BaCuSn4 (space group Cmcm) / r2SCAN / volume 26.8 Å³/atom
Hf2Ni3Rh3 (space group Pmmm) / r2SCAN / volume 13.9 Å³/atom
MgZnNiF6 (space group P-31c) / r2SCAN+U / volume 10.9 Å³/atom
CaCl5K2Na (space group Cmc21) / r2SCAN+rVV10 / volume 27.3 Å³/atom
Ba2BiMgO6 (space group Fm-3m) / r2SCAN / volume 14.5 Å³/atom
Ir3Mg2Nb2 (space group R-3m) / r2SCAN / volume 17.6 Å³/atom
Co2FeZr2 (space group Immm) / r2SCAN / volume 15.6 Å³/atom
Cs2FeLi2O4 (space group P-1) / r2SCAN+U / volume 16.5 Å³/atom
Al5NbRu6 (space group Cmmm) / r2SCAN / volume 13.7 Å³/atom
Sc6Pt5Zn (space group Immm) / r2SCAN / volume 17.8 Å³/atom
Cu2F8Ti (space group C2/m) / r2SCAN+U / volume 11.8 Å³/atom
Ag2Cl8KMn (space group P-1) / r2SCAN+U+rVV10 / volume 24.4 Å³/atom